Formula; Space group; Method; Remark; Result; measured
In5PAs3Sb; Imm2; PBEsol; -; "shear modulus (Hill average) 25.44 GPa; Young's modulus (Hill average) 66.02 GPa; Poisson's ratio (Hill average) 0.297; Vickers hardness (empirical estimate) 3.842 GPa; longitudinal speed of sound in a polycrystal 4.012 km/s; transverse speed of sound in a polycrystal 2.154 km/s"; -
NiCu7; I4/mmm; r2SCAN; -; volume 11.3 Å³ per atom; -
Sn3Pt2Te10 (tin platinum telluride); P-3m1; r2SCAN; doubtful: it includes the strain energy of another functional's geometry; formation energy -0.26 eV per atom; -
Ni2Fe2Co3 intermetallic; R3m; SevenNet-0 (machine-learned potential); -; lowest optical phonon at the zone centre (negative if imaginary) 41.46 cm⁻¹; -
gallium arsenate; P21/c; rSCAN; -; formation energy -1.69 eV per atom; GaAsO4 (P3121): formation enthalpy -240.6 kcal/mol (298 K)
Hf2PdO (hafnium palladium oxide); Cmcm; r2SCAN; -; formation energy -1.56 eV per atom; -
ScAuLiAl; F-43m; PBEsol; -; volume 16.1 Å³ per atom; -
Li3ClI2; Imm2; PBEsol+D3(BJ); -; volume 26.6 Å³ per atom; -
VSnS3Se; Pm; rev-vdW-DF2; -; magnetic moment 0.10 μB per atom; -
V3NiS6; R-3; PET-OMat-S (machine-learned potential); -; formation energy -0.81 eV per atom; -
Ta2RuPt intermetallic; Cmmm; SevenNet-0 (machine-learned potential); -; bulk modulus 168 GPa; -
PbMgSn2S4 (lead magnesium tin sulfide); Cmmm; PBEsol; -; lowest optical phonon at the zone centre (negative if imaginary) 47.32 cm⁻¹; -